W4Ta5 (I4/mmm) / DFT-PBEsol (remark: without LO-TO splitting) / maximum zone-center phonon frequency (no LO-TO splitting) 186 cm⁻¹
HfZrW2C4 (C2/m) / DFT-PBEsol (remark: without LO-TO splitting) / maximum zone-center phonon frequency (no LO-TO splitting) 694 cm⁻¹
V2MoSe6 (C2/m) / rVV10 (remark: without LO-TO splitting) / maximum zone-center phonon frequency (no LO-TO splitting) 339 cm⁻¹
Rh2MgSi (Cmcm) / PET-OMat-S (machine-learned potential) (remark: without LO-TO splitting) / maximum zone-center phonon frequency (no LO-TO splitting) 425 cm⁻¹
InFrO2 (I-42d) / PET-MAD-S 1.6 (machine-learned potential) (remark: without LO-TO splitting) / maximum zone-center phonon frequency (no LO-TO splitting) 665 cm⁻¹
Sn2Zn2La3 (Immm) / DFT-PBEsol (remark: without LO-TO splitting) / maximum zone-center phonon frequency (no LO-TO splitting) 236 cm⁻¹
SnCuRhTi (F-43m) / DFT-PBEsol (remark: without LO-TO splitting) / maximum zone-center phonon frequency (no LO-TO splitting) 208 cm⁻¹
RuRhNi2 (I-4m2) / DFT-PBEsol (remark: without LO-TO splitting) / maximum zone-center phonon frequency (no LO-TO splitting) 268 cm⁻¹
AgAuScY (F-43m) / PET-MAD-S 1.6 (machine-learned potential) (remark: without LO-TO splitting) / maximum zone-center phonon frequency (no LO-TO splitting) 184 cm⁻¹
TiRu2Ni3Al4 (P4mm) / SevenNet-l3i5 (machine-learned potential) (remark: without LO-TO splitting) / maximum zone-center phonon frequency (no LO-TO splitting) 440 cm⁻¹
AlAg2BSe4 (I-4) / DFT-PBEsol (remark: without LO-TO splitting) / maximum zone-center phonon frequency (no LO-TO splitting) 544 cm⁻¹
AlFeMnV (F-43m) / PET-OMat-S (machine-learned potential) (remark: without LO-TO splitting) / maximum zone-center phonon frequency (no LO-TO splitting) 371 cm⁻¹